First-principles data

Calculations on Ni5Li2Si [Pbam] with r²SCAN yield an electrical resistivity at 300 K of 22 μΩ-cm.
With r²SCAN, we obtain for a (110) slab of Ta2AlO6 [P42/mnm] an E_vac − E_VBM of 4.6 eV.